Computed values

Formula & Symmetry & Functional & Remark & Mixing energy relative to Cd and Ag in the Fm-3m structure [meV/atom] \\
\hline
CdAg3 & Pm-3m & SCAN & doubtful: it includes the strain energy of another functional's geometry & -56.51 \\
Cd7Ag & Fm-3m & SCAN & doubtful: it includes the strain energy of another functional's geometry & -12.37 \\